Ti2Ir3Rh3 in P-6m2, V_Ti (q = 0) center (site 1 of 2), relative to the pure elements, supercell of 24 atoms; DFT (r2SCAN); energy of formation 4.6 eV
Na2PtS2 in Cmc21, Cl substituting for S (7-fold site), 1 in 12; hybrid DFT (HSE06) (remark: doubtful: a hybrid seldom loses a moment, so this one has probably kept a false state from its start); computed largest E_g near the Fermi energy 1.709 eV; computed electronic gap between occupied and empty levels 0.000 eV; net spin magnetisation per cell 0.000 μB; largest on-site spin moment 0.000 μB
Mo3Al8 in C2/m, Au_Mo center (11-fold site), 1-in-9 replacement; v2-sregTM; electronic density of states near the Fermi level (within about 0.4 eV) 0.280 states/eV per atom
Ca3Mg2Al in P4/mmm; r2SCAN+rVV10; electronic density of states near the Fermi level (within about 0.2 eV) 0.638 states/eV per atom